DFT results

[DFT-PBEsol] Ni8P [I4/mmm], Pt_Ni defect (next to 11 Ni and 1 P), 1 out of 24: density of states within about 0.4 eV of the Fermi level = 1.342 states/eV per atom, spin polarisation near the Fermi level = -24.79 %, net spin moment of the cell = 6.358 μB, largest spin moment on one atom = 0.370 μB
[rev-vdW-DF2] CuPd7P2 [Fmmm], Au_Pd defect (12-fold site), 1 out of 21: density of states within about 0.4 eV of the Fermi level = 0.466 states/eV per atom
[DFT (LDA)] Zn7Pt4Ba3 [P-1]: density of states within about 0.4 eV of the Fermi level = 0.422 states/eV per atom
[HSE12s] L12 Rh3V: calculated band gap = 0.00 eV
[DFT-PBEsol] ZnRhY, (10-10) film, thickness ≈ 12 Å, indices referred to the ordered cell, Pd substituted for the outermost Rh: work function = 3.18 eV
[DFT-r2SCAN] CdO [I4/mcm]: energy of formation = -1.15 eV/atom; vs expt.: CdO (monteponite, Fm-3m): formation enthalpy -258.2 kJ/mol
[SevenNet-l3i5 (machine-learned potential)] VTi4N4 [I4/m]: elastic constant C44 = 108.4 GPa, Poisson's ratio (Hill average) = 0.278, longitudinal speed of sound in a polycrystal = 8.753 km/s, transverse speed of sound in a polycrystal = 4.851 km/s, elastic Debye temperature = 737.5 K
[MS2] Al2TiSr2BaO9 [P-3m1] (remark: doubtful: the average over energy may be far from the value at the Fermi level itself, and can even change the other way): density of states within about 0.4 eV of the Fermi level = 0.606 states/eV per atom
[DFT-HSE06] Ti2Mo3Si4 [P21/c] (remark: doubtful: it includes the strain energy of another functional's geometry): energy of formation = -0.60 eV/atom
[DFT-PBEsol] NaMgSb [P4/nmm]: calculated smallest direct gap = 1.122 eV
[DFT-HSE06] Nb3CaO6 [Immm], Zr_Nb defect (6-fold site), 1 out of 12: density of states within about 0.4 eV of the Fermi level = 0.178 states/eV per atom
[SOGGA] Zn5Cu4Pd [P4/mmm]: density of states within about 0.2 eV of the Fermi level = 0.295 states/eV per atom